DFT results

compound	symmetry	case	theory	energy relative to the unstrained cell [meV/atom]	uniaxial stress, positive in tension [GPa]
Ga1 Pb1 Ti6	P-6m2	+3% uniaxial strain parallel to [11-20]	PET-OMat-S (machine-learned potential)	0.729	0.648
ordered Ba0.5Sr0.5TiO3	Fm-3m	under uniaxial strain of +1.5% in the [111] direction, other dimensions fixed	PBEsol	2.782	4.964